## Ca2SnO4 [Pbam]
DFT-r2SCAN results
remark: doubtful: it includes the strain energy of another functional's geometry
formation energy from the elements: -2.78 eV/atom